Calculated properties

| formula | case | method | remark | result |
|---|---|---|---|---|
| F-43m GaSb(100)/P-3m1 SnS2(0001) | - | r²SCAN+rVV10 with HSE06 band edges | - | ΔEv (film relative to the substrate) 2.24 eV; ΔEc (film relative to the substrate) 0.57 eV |
| C2/c Nb2O5(001)/C2/c Y2SiO5(20-1) | - | r²SCAN+rVV10 with HSE06 band edges | - | ΔEv (film relative to the substrate) -0.44 eV; ΔEc (film relative to the substrate) -2.89 eV |
| Cu as an interstitial at the interface of NiGe(001) on Ge(001) | 1.03×10¹⁴ per cm² | HSE06 | another sort of site lies lower; the contact is strongly strained; an idealized interface; the same calculation in r2SCAN failed its lab check | E_seg (from bulk Ge) -1.89 eV; ΔE_seg (NiGe bulk → interface) -1.34 eV; relative solute energy in bulk NiGe (solute in bulk Ge taken as zero) -0.55 eV |
| Cmcm La3TaO7(100)/P4/nmm NdSF(001) stack | - | r²SCAN+rVV10 | - | W_sep 0.82 J/m²; shortest interatomic distance across the interface 2.12 Å; interfacial dipole -3.45 eV |
| Al0.375Ga0.625As/Al0.5625Ga0.4375As0.6875P0.3125 on GaAs(001) | - | HSE06+SOC | - | ΔEc (second layer relative to the first layer) -0.133 eV; ΔEv (first layer relative to the second layer) 0.211 eV; theoretical band gap Eg of the first layer 1.812 eV; theoretical band gap Eg of the second layer 1.890 eV |
| In0.8Hf0.2O1.6/GaN interface | - | r²SCAN | a learned potential made the glass | ρ (insulator) 7.111 g/cm³; optical dielectric constant of the insulator 4.251 |
| HfPd3 contact to ZnO(000-1) | - | r²SCAN | - | interface energy per unit area -0.75 J/m² |
| In0.25Al0.75As0.875Sb0.125/InAs interface, (001) orientation, at the in-plane lattice constant of InP | - | HSE06+SOC | - | ΔEc (second layer relative to the first layer) -1.011 eV; ΔEv (first layer relative to the second layer) -0.325 eV; theoretical band gap Eg of the first layer 1.655 eV; theoretical band gap Eg of the second layer 0.319 eV |
| Y0.7Si0.3O1.41N0.16/SiGe3 interface | - | r²SCAN with hybrid band edges | a learned potential made the glass; this method failed its lab check | electron tunneling barrier 2.541 eV; hole tunneling barrier 2.35 eV |
| Pmc2_1 AlGaN2(010) [wurtzite (10-10)]/C2/c LiTa3O8(010) | - | r²SCAN+rVV10 with HSE06 band edges | - | ΔEv (film relative to the substrate) 2.20 eV; ΔEc (film relative to the substrate) 1.68 eV |
| I-42d AgAlSe2(103)/I-42d CuGaTe2(103) | - | r²SCAN+rVV10 with HSE06 band edges | not checked against measurements | ΔEv (film relative to the substrate) -1.21 eV; ΔEc (film relative to the substrate) -0.10 eV |
| P-3m1 PdTe2(0001)/I-42d ZnSnAs2(110) stack | - | r²SCAN+rVV10 | - | shortest interatomic distance across the interface 2.70 Å; interfacial dipole 0.14 eV |